First-principles data

Q: What does LAK ΔSCF on r²SCAN geometries give for an added C atom (bonded to 5 Mo at 1.96 to 2.50 Å; 0.3 Å outside the electrode's outer plane) at interstitial C (0.3 Å outside the electrode's outer plane) in a stack of amorphous SiO$_{2}$ capacitor with Mo(110) electrodes and 1.8 excess O atoms per nm² (remark: atoms' shifts narrowly missed their lab check; one small model of the interface; the stack has a lower, rebuilt form; the oxide's binding energies are probably too high)?
A: The C 1s core-electron binding energy (CEBE) from the Fermi level, with one-line calibration to experiment is 282.69 eV.

Q: What does RPBE ΔSCF on r²SCAN+rVV10 geometries give for a C atom (in C5H7CuO2; bonded to O and 2 C; one of 2 alike) of the adsorbed product of the step Cu(acac)2 → Cu(acac)* + acac* on clean Al(111) (surface coverage 0.91 nm⁻²) (remark: its lab check passed, but had no case like this; the product may have lower forms; a charge-transfer final state, so the main line may lie higher)?
A: The E$_{B}$(C 1s) (E$_{F}$ = 0, calibrated to one experimental line) is 285.86 eV.